{"formula": "the reaction RhF6* → RhF5* + F* on Si-terminated MnP-type RhSi(011) (axes b < a < c) precovered with 12.6 H per nm²", "case": "1.58 nm² cell", "xc": "rev-vdW-DF2", "Rh-F distance in the transition state (breaking bond) [Å]": 2.83, "magnitude of the transition state's imaginary frequency (rigid slab) [cm-1]": 30, "net Bader charge on the adsorbate in the transition state [e]": -2.17, "zero-point correction to the forward barrier [eV]": -0.01}